Computed values

DFT-r2SCAN predicts that the (12-1) surface of PbMg₁₆Cd₇Te₈Se₁₆ [Pm, #6] has a surface energy σ of 0.37 J m⁻². DFT-r2SCAN gives the (001) surface of La₅Mo₂O₁₂ [C2/m, #12] (remark: may be polar) a surface energy σ of 1.13 J m⁻². DFT-r2SCAN gives the (010) surface of Ca₂BiVO₆ [Cmc2₁, #36] a surface energy σ of 0.61 J m⁻². DFT-r2SCAN predicts that the (31-2) surface of monoclinic silver antimony sulfide [C2/c, #15] has a surface energy σ of 0.29 J m⁻².